First-principles data

Q: What does r2SCAN+rVV10//rev-vdW-DF2 give for the reaction SiOH* → OH* + Si* on Mo/Si-terminated tetragonal MoSi2(110) (remark: not checked against measurements)?
A: The reaction energy (each species adsorbed separately) is 0.01 eV.